First-principles data

crystal & space group & functional & remark & average Fermi velocity [10⁵ m/s] \\
\hline
BaAu2 & P6/mmm & DFT (PBE) & - & 6.946 \\
TiNbN2 & P4/mmm & rSCAN & doubtful & 7.592 \\